Calculated properties

* FeAsO4 in I41md: MS-B86bl calculated energy band gap 0.15 eV
* NbRh2Al3 in P4/mmm, tetragonal, +1% biaxial strain in the (001) plane: PET-OMat-S (machine-learned potential) lowest optical phonon frequency at Γ (imaginary shown as negative) 105.1 cm⁻¹
* ReMo2S3Se2Te in Cm, monoclinic: r2SCAN+D3(BJ) theoretical density 6.997 g/cc, average nearest-neighbor distance 2.448 angstrom, lattice parameter a 16.90 angstrom, b-axis lattice constant 3.305 angstrom, cell length c 6.727 angstrom, conventional unit-cell parameter β 106.3 deg
* Cd5SnS5Te in P3m1, trigonal: r²SCAN incompressibility 70 GPa
* LuSbCl6 in C2, monoclinic: rVV10 incompressibility 14 GPa
* NbOsSb in F-43m: HSE12 Poisson's ratio (Hill) 0.315, longitudinal acoustic velocity (polycrystalline average) 5.398 km/s, polycrystalline transverse sound velocity 2.808 km/s, Θ_D (elastic) 348.2 K
* YLaIrZn in F-43m: MACE-MPA-0 (machine-learned potential) lowest optical phonon frequency at Γ (imaginary shown as negative) 37.01 cm⁻¹
* CaScZn4 in Pmmm, -1% biaxial strain in the (001) plane: r²SCAN cell volume per atom 18.5 Å^3/atom
* tetragonal rutile SnO2: PET-OMat-S (machine-learned potential) average κ_L at room temperature 34.67 W m-1 K-1, lattice thermal conductivity perpendicular to the c axis at room temperature 28.66 W m-1 K-1, lattice thermal conductivity in the c direction at room temperature 46.67 W m-1 K-1, isotropic average of the lattice thermal conductivity tensor at room temperature in the absence of isotopic disorder 36.49 W m-1 K-1; vs lab value: thermal conductivity 0.311 W/(cm K) (ceramic, 315 K, 98 wt% SnO2, bulk density 6.5 g/cm3), thermal conductivity 55 W/(m K) (rutile, in the basal plane), thermal conductivity 51.4 W/(m K) (tetragonal, single crystal, along c, 298 K, laser flash)
* RhSn2 in Fm-3m, cubic, +1% biaxial strain in the (001) plane: r²SCAN lowest optical phonon frequency at Γ (imaginary shown as negative) 133.9 cm⁻¹
* Zr2PdPt3Al2 in P3m1, trigonal, on the lattice of Zr2PdNi3Al2: r²SCAN average nearest-neighbor distance 2.544 angstrom, average distance from the Pt site to its 11 nearest neighbors 2.678 angstrom
* RbHg2InSe4 in I222, orthorhombic: PET-MAD-S 1.6+D3(BJ) (machine-learned potential) (remark: without LO-TO splitting) ω_max(Γ) 242 cm⁻¹